DFT results

HSE06 run on defect complex V_O + 2 H near the heterointerface of an amorphous SiO2 film on amorphous InGaZnO4, 2.2 Å into the amorphous InGaZnO4 from interface 1 (remark: one site in one model; a lower structure may be missing; the passivant doesn't stay bonded at the defect; not checked against measurements) finished: binding energy against dissociation into 2 free H atoms (positive = bound), with charge +2 conserved = 5.41 eV